Calculated properties

With r²SCAN+rVV10, we obtain for a surface Zn atom (bonded to 3 O, and to 3 F of the adsorbate; 1.5 Å below the adsorbate-free surface's top heavy atom) beside reacted MoF6 (turned into F6MoO (with O from the slab, on Zn)) on hydroxylated wurtzite ZnO(10-10), with 3.0 terminal OH, 3.0 bridging OH and 3.0 H2O per nm² (coverage 0.75 per nm²) (remark: other products may be lower) a shortest bond length Zn-O of 1.98 Å, a longest bond length Zn-O of 2.03 Å, a shortest bond length Zn-F (to the adsorbate) of 2.13 Å and a longest bond length Zn-F (to the adsorbate) of 2.18 Å.
Calculations on the gallium–fluorine complex (Ga_Hf–F_O) in HZO (No. 7) (polar orthorhombic phase, Hf and Zr in alternate (001) planes, charge +1, spin 1/2, on the O site with 2 Hf and 1 Zr at a mean 2.11 Å, about C1 symmetry, nucleus: O with 1 Ga at 2.02 Å, 1 Zr at 2.37 Å and 1 Hf at 2.40 Å, with the most spin) with HSE (remark: a lower, rearranged state exists) yield a net p spin on the atom (in its PAW sphere) of 0.705 electrons.
Calculations on an O atom (bonded to 1 Ga and 3 Zn at 1.94 to 2.24 Å) in amorphous oxide with a metal composition of In:Ga:Zn = 2:1:3 (quenched sample no. 5, free of defects) with r²SCAN with semicore states (remark: such values missed their lab check; a learned potential made the glass) yield a quadrupole coupling C_Q of ¹⁷O of 2.71 MHz.
With PBEsol ΔSCF on r²SCAN+rVV10 geometries, we obtain for a surface Ti atom (bonded to 8 Si, and to F of the adsorbate; level with the adsorbate-free surface's top heavy atom) beside intact adsorbed SiF2 on pristine C54 TiSi2(001) (adsorbed at an areal density of 0.64/nm²) (remark: its lab check passed, but had no case like this; the thin slab distorts; the surface is metastable, as it has a lower form; a bond of the surface opens) a core-level Ti 2p3/2 binding-energy shift (relative to the substrate's own line) of 0.63 eV.
Calculations on a boron antisite on the nitrogen site (B_N) in boron nitride (No. 216) (total magnetic moment 0 μB for q = +2 and 1 μB for q = +1) with DD-r²SCAN (remark: the spin is unsure) yield a transition level above valence band (+2/+1) of 0.64 eV and a transition level below conduction band (+2/+1) of 6.04 eV.
Calculations on gaseous SiCl2(OSiMe3) (name: dichloro(trimethylsiloxo)silicon) with binary-encounter-Bethe (BEB) theory on G0W0 levels//ωB97X-D3(BJ) (remark: this method missed its lab check) yield a peak total electron-impact ionization cross section of 23.8 Å².
With r²SCAN on r²SCAN+rVV10 geometries, we obtain for a Si atom (in Cl5Si2; bonded to 3 Cl and Si) of the adsorbed product of the step Ge-H* + Si2Cl6 → Ge-Si(SiCl3)Cl2* + HCl (SiCl3 = trichlorosilyl) on germanium (100) surface in the 2×1 reconstruction with one hydrogen atom bonded to each dimer atom (adsorbed at an areal density of 0.78/nm²) (remark: the product may have lower forms) a Bader charge of Si (ground state) of 2.04 e, a Bader charge of Si (with the core hole, counting its charge) of 1.34 e and an adsorbate's gain of Bader electrons with the core hole (which overstates the charge transfer) of 0.33.
Calculations on an O atom (bonded to 3 Ga and 1 Zn; 3.79 Å from the defect) at interstitial H (charge +1; as a hydroxyl; nearest metals Ga at 2.3 Å, Zn at 2.6 Å, Zn at 2.6 Å, Ga at 3.1 Å and Zn at 3.1 Å) in amorphous Ga-Zn oxide (Ga:Zn = 2:1) with r²SCAN (remark: such values missed their lab check; a learned potential made the glass; the sign means little, as η is near 1) yield a quadrupole coupling C_Q of ¹⁷O of 2.47 MHz and a field-gradient asymmetry η of 0.93.
With HSE06 on r²SCAN geometries, we obtain for the P-4m2 phase of Si3Ge with selenium substituted for 6.25% of its germanium atoms (7.5×10²⁰ dopants per cm³) (atomically ordered alloy, neutral dopants on a regular lattice, r2SCAN cell of the dopant-free crystal, SOC off) (remark: not checked against measurements; its carriers are neither clearly free nor bound; the conduction band edge is ill-defined) a shift on doping of the lowest level into which the conduction band edge splits of -0.460 eV, a spectral weight of the lowest level into which the conduction band edge splits of 68 %, a shift on doping of the second-lowest level into which the conduction band edge splits of 0.217 eV and a spectral weight of the second-lowest level into which the conduction band edge splits of 22 %.
Calculations on a single Sn adatom on monolayer MoSe2 with transition-state theory on rev-vdW-DF2 with r²SCAN+rVV10's prefactor (remark: the same calculation in r2SCAN+rVV10 missed its lab check on barriers) yield a rate per path of hopping in the easiest direction (25 °C) of 6.9e+08 s⁻¹, a rate per path of hopping in the easiest direction (100 °C) of 2.2e+09 s⁻¹ and a rate per path of hopping in the easiest direction (250 °C) of 8.4e+09 s⁻¹.
With r²SCAN ΔSCF on r²SCAN+rVV10 geometries, we obtain for a surface O atom (bonded to Si, and to Si of the adsorbate; level with the adsorbate-free surface's top heavy atom) beside the adsorbed product of the step O-H* + Si2Cl6 → O-Si(SiCl3)Cl2* + HCl (SiCl3 = trichlorosilyl) on dimerized (100) face of Si0.5Ge0.5, each dimer carrying OH on its silicon atom and H on its germanium atom, with the OH groups zigzagging from side to side along the row (adsorbed at an areal density of 0.82/nm²) (remark: its lab check passed, but had no case like this; one random arrangement of the alloy; the product may have lower forms) a core-level O 1s binding energy (from the vacuum level of the adsorbate-free surface, calibrated to one measured line) of 536.46 eV.
With LDA, we obtain for cubic rocksalt (B1) GaN with calcium and tin substituting 4.17% and 4.17% of the cations, respectively (fully relaxed, single Ga44Ca2Sn2N48 SQS) (remark: not checked against measurements) a lattice constant a of 4.229 Å.
Calculations on a carbon dangling bond (three silicon neighbors) with added sulfur near the interface between SiO2 and the polar faces of 4H-SiC (1.0 Å into the 4H-SiC from its (000-1) carbon-face interface with SiO2 (interface 2)) with TASK (remark: one site in one model; a lower structure may be missing; the same calculation in HSE06 missed its lab check) yield a transition level above valence band of 4H-SiC (+1/0) of 0.31 eV and a transition level above valence band of 4H-SiC (0/-1) of 1.21 eV.
With r²SCAN+rVV10, we obtain for tetragonal SrTiO3(001) with SrO termination, initially bare, after exchange of 2.5 O/nm², each for 2 Cl (simulation cell with a 1.21 nm² cross-section parallel to the surface) (remark: a rebuilt layer, which a real surface needn't reach) a shift of the vacuum level from the unmodified surface (against the potential deep in the slab) of 2.93 eV.
Calculations on the reaction Cu(Me-amd)* → Cu(CH3NC(CH3)NCH2)* + H* on Al-terminated θ-CuAl2(001) precovered with 15.7 Al per nm² (1.46 nm² cell, Me-amd: N,N'-dimethylacetamidinate) with harmonic transition-state theory on rev-vdW-DF2 (remark: this method missed its lab check on clean surfaces' barriers; the surface itself rearranges; no saddle was found on the path; may be too fast, as any rise to the separated fragments isn't counted) yield a log10 of the reaction probability per collision from the gas (300 °C) of 0.0.
Calculations on gaseous MnCp(CO)2(OH2)⁻ (in loosely held pieces, anion of: aquadicarbonyl(cyclopentadienyl)manganese) with ωB97M-V//ωB97X-D3(BJ) yield a ground-state spin multiplicity of 2.
Calculations on an added Cd atom in tungsten carbide (No. 187) (occupying a C site after displacing its C atom) with r²SCAN yield a Bader charge of Cd of -0.18 e, a magnetic moment of Cd of 0 μB, a relaxation volume of 21.0 Å³, a shortest Cd-C distance of 2.04 Å and a shortest Cd-W distance of 2.34 Å.
With CCSD(T) with a fixed core hole on r²SCAN+rVV10 geometries, we obtain for a Cl atom (bonded to P; one of 3 alike) of gaseous phosphorus trichloride (PCl3) (isolated, in vacuum) a core-level Cl 2p3/2 binding-energy shift (relative to Cl bonded to H in gaseous HCl) of -0.92 eV.
With r²SCAN on r²SCAN+rVV10 geometries, we obtain for a C atom (bonded to 2 H, C and S) of intact adsorbed EtSH on bare zinc-blende ZnS(110) (adsorbed at an areal density of 0.82/nm²) a Bader charge of C (ground state) of -0.12 e, a Bader charge of C (with the core hole, counting its charge) of -1.09 e and an adsorbate's gain of Bader electrons with the core hole (which overstates the charge transfer) of 0.17.
Calculations on the band of the Si-O stretch of O bonded to Mo and Si (mixed with the symmetric Mo-O stretch of O bonded to Mo and Si; the higher in wavenumber of 2 such; one mode per cell) at the reacting site after the step O-H* + O-MoO2Cl* → (O)2MoO2* + HCl (earlier: MoO2Cl2 binds at O-H and loses Cl as HCl) on (OH + H)/Si(100)-(2×1) with one pair on every dimer and all pairs oriented alike along the row (cell covering 1.2 square nanometres) with r²SCAN+rVV10 (remark: not checked against measurements; the product may have lower forms) yield an infrared intensity (per cell, field normal to the surface) of 110 km/mol.
Calculations on zincblende Zn0.67Mg0.33O with 8.33% Ga and 4.17% charge-compensating vacancies on the cation sublattice (fully relaxed, single Zn26Mg16Ga4O48 SQS) with r²SCAN+rVV10 yield a volume per cation site of 23.37 Å³.
Calculations on PtH2F4 + AlH3 → PtH3F3 + AlH2F (gas-phase ligand exchange) with PBE0-D3(BJ)//ωB97X-D3(BJ) (remark: not checked against measurements; a species has a lower, rearranged form; strong spin-orbit coupling is left out) yield a reaction enthalpy at 298 K of 39.4 kJ/mol.
With r²SCAN, we obtain for a Ga atom (bonded to 5 O; 3.29 Å from the defect) at interstitial H (charge -1; as H on metal; nearest metals In at 1.9 Å, In at 1.9 Å, Ga at 3.2 Å, Ga at 3.3 Å and Ga at 3.3 Å) in amorphous oxide with a metal composition of In:Ga:Zn = 3:1:1 (remark: not checked against measurements; a learned potential made the glass; usually not the lowest form at this charge; without the cell's charged background, about 0.2 eV higher per unit of positive charge; with the core hole its sign may differ) an initial-state Ga 1s binding-energy shift (relative to its element's mean in the defect-free film) of 0.00 eV and an initial-state Ga 1s binding-energy shift (relative to the same atom without the defect) of 0.10 eV.
With transition-state theory on rev-vdW-DF2//r²SCAN+rVV10, we obtain for the etch step CH2F2(g) → CH2 (on 1 N) + 2 F (each on 1 Al), with the surface's Al-N formed, and Al-N parted (CH2F2 breaking its C-F bond) on adsorbate-free AlN(10-10) (computational cell spanning 0.93 nm² in the surface plane) (remark: not checked against measurements; crowded by its periodic images) a log10 of the rate of crossing the barrier in s⁻¹ (from the gas at 1 Torr, per free site, 250 °C) of 2.1, a log10 of the rate of crossing the barrier in s⁻¹ (from the gas at 1 Torr, per free site, 600 °C) of 2.1, a log10 of the rate constant of crossing the barrier in s⁻¹ (from the adsorbed state, 25 °C) of 0.9, a log10 of the rate constant of crossing the barrier in s⁻¹ (from the adsorbed state, 250 °C) of 6.0 and a log10 of the rate constant of crossing the barrier in s⁻¹ (from the adsorbed state, 600 °C) of 8.8.